First-principles data

Crystal	Symmetry	System	Method	Volume [Å³/atom]
C14H8AuP6O2	P-1	at 3 GPa	HSE06+D3(BJ)	11.0